First-principles data

## ZnPdF6 (12-32) [R-3] with an AuZn (100) [Pm-3m] overlayer
r²SCAN+rVV10 results
shortest distance across: 1.87 Å
interface dipole: -3.40 eV